Computed values

compound; space group; system; theory; net spin moment of the cell [μB]; largest spin moment on one atom [μB]
lithium chromium diphosphate; P2₁; substitutional nitrogen impurity at the oxygen site (N(O)) (site 1 of 7), substituted fraction x = 1/28; LDA; 11; 2.777
RuGaF₆ (ruthenium gallium fluoride); R3̄; neutral fluorine vacancy (V(F)), 32-atom simulation cell; LDA+U; 5; 1.961